Within DFT (r2SCAN), a Zn atom (bonded to 5 O at 1.96 to 2.15 Å) in low-density a-InGaZnO4 model with ρ = 5.53 g·cm⁻³ (quenched, defect-free, sample ID 7) (remark: such values missed their lab check; a learned potential made the glass) is found to have a ⁶⁷Zn quadrupole coupling constant (C_Q) of 14.9 MHz and a quadrupolar asymmetry parameter η_Q of 0.65.